Calculated properties

PBEsol run on CuIn₂NiPd in #156, neutral antisite copper on the palladium sublattice (next to 3 Cu, 5 In and 3 Ni), supercell of 30 atoms finished: density of states within about 0.4 eV of the Fermi level = 0.488 states/eV per atom